Calculated properties

* (010)-oriented monoclinic CuAl3 surface [C2/m], 4.2 Å film: r²SCAN (remark: doubtful: it includes the strain energy of another functional's geometry) specific surface energy 1.19 J/m²
* (10-10)-oriented trigonal MgCd2Zn3O6 surface [P31m], 10.2 Å film: r²SCAN specific surface energy 0.95 J/m²
* (0001)-oriented hexagonal FeRu3 surface [P6_3/mmc], 4.2 Å film: GGA-PBEsol (remark: doubtful) specific surface energy 2.93 J/m²
* (001)-oriented monoclinic AgAsO2 surface [C2], 18.9 Å film: WC (remark: doubtful: it includes the strain energy of another functional's geometry) specific surface energy 0.31 J/m²
* (10-10)-oriented hexagonal NiTe surface, 3.4 Å film: GGA-PBEsol specific surface energy 0.62 J/m²
* (001)-oriented orthorhombic ZrTa2C3 surface [Immm], 14.5 Å film: GGA-PBE specific surface energy 3.62 J/m²
* (010)-oriented monoclinic Sc2TiSiO7 surface [Cm], 13.1 Å film: GGA-PBEsol (remark: doubtful: it includes the strain energy of another functional's geometry) specific surface energy 1.34 J/m²
* (11-20)-oriented rhombohedral GaBAsSb surface [R3m], 5.7 Å film: PBE+D3(BJ) (remark: doubtful: it includes the strain energy of another functional's geometry) specific surface energy 1.00 J/m²